Simulation summary

DFT-PBE gives a two-dimensional crystal of TaInPCl (-1.5% biaxial strain in its plane) an E_vac − E_F of 4.2 eV.

DFT-PBE gives PbCaVO4 (I4mm) a near-Fermi-level density of states (DOS, window half-width ≈ 0.2 eV) of 0.274 states/eV per atom, a degree of spin polarisation around E_F of 83.32 % and a highest spin magnetic moment among all atomic sites of 0.849 Bohr magnetons.

DFT-r2SCAN predicts that HfVS4 (P-3m1) has a near-Fermi-level density of states (DOS, window half-width ≈ 0.4 eV) of 0.348 states/eV per atom, a degree of spin polarisation around E_F of 85.13 % and a highest spin magnetic moment among all atomic sites of 1.233 Bohr magnetons.

DFT-PBEsol gives Ni (nickel) (Cmcm) a theoretical density of 8.936 g/cm^3, a mean nearest-neighbour distance of 2.367 Å, an a-axis lattice constant of 2.388 Å, a b of 7.565 Å, a c of 2.415 Å and a min. NN distance for Ni of 2.367 Å. When Ni (fcc, Fm-3m) is measured, the density is 8.8 g/cm³ (298 K).

rVV10 predicts that Cs2Se (dicesium selenide) (P6_3/mmc) (at 0.5 GPa) (remark: doubtful) has an orientationally averaged effective hole mass (harmonic average) of 0.817 m_0.

DFT-PBE predicts that CdZnSSe (Pmm2) (-0.8% uniaxial strain along [001]) (remark: without LO-TO splitting) has a highest Γ-point phonon frequency of 255 cm^-1.

DFT-PBEsol predicts that BeO (P42/mnm) (-1% biaxial strain in the (001) plane) has an ε(0) of 7. Measurements on unstrained BeO (P63mc) find a static permittivity of 6.9.

PBE+D3 gives Rb2IBr (P4/mmm) an E_form of -1.9 eV atom⁻¹.

CHGNet 0.3.0 (machine-learned potential) gives HfZr2NbSe8 (R3m) (at 4 GPa) an average volume per atom of 21 A^3/atom.

mBJ gives GeC3O8 (C2) (+3% uniaxial strain along [100]) an electron effective mass of 1.04 m_0.

TPSS predicts that TaMoRuCo (Pmmm) has a near-Fermi-level density of states (DOS, window half-width ≈ 0.2 eV) of 1.010 states/eV per atom and an average Fermi velocity of 4.568 10⁵ m/s.

DFT-PBEsol predicts that MoHf2C3 (P6_3mc) has an E_form of -0.1 eV atom⁻¹.